Calculated properties

Formula, Symmetry, System, Theory, Remark, Result, experiment
TiSnO4, Cmmm, -, hybrid DFT (HSE06), -, theoretical band gap E_g 3.40 eV, -
monoclinic Lu4Mn4B13C3, Pm, -, DFT (r2SCAN), -, compression modulus 211 GPa, -
orthorhombic Tb5Ag2Sb, Fmmm, V_Sb[0] center, r2SCAN+rVV10, 4f moments left out, change in total cell magnetization due to one vacancy -0.69 μ_B, -
rhombohedral Pb(CO3)2, R-3, -, DFT (r2SCAN), -, theoretical band gap E_g 1.90 eV, -
tetragonal Pt4Cu5, I4/mmm, -, DFT (r2SCAN), -, heat of formation -0.10 eV per atom, -
tetragonal Mg2SnSiP4, I-4, -, hybrid DFT (HSE06), -, heat of formation -0.44 eV per atom, -
CoGe, Pnma, -, DFT (r2SCAN), -, theoretical density 8.37 g/cc; E_coh 4.41 eV per atom, "CoGe (Ni3Sn4 type, C2/m): density = 8.24 g/cm³ (pycnometric)"
CsNb4O10, P-1, -, DFT (r2SCAN), -, heat of formation -2.82 eV per atom, -